r²SCAN0 gives InGaAl4Sb6 (P3m1, no. 156) a calculated E_g of 1.63 eV.